a-SiO2 with CH3 bonded to surface Si at 4.1 groups/nm², C atom (in a molecule with no bond to the surface; bonded to H, 2 C and Hf; one of 8 alike) of intact adsorbed Hf(MeCp)2Me(OMe), surface coverage 0.69 nm⁻²
functional: HSE06 ΔSCF on r²SCAN+rVV10 geometries
remark: its lab check passed, but had no case like this; one small patch, and a learned potential made the glass
C 1s XPS binding energy referred to the vacuum level of the surface before adsorption and calibrated to a single measured peak: 288.91 eV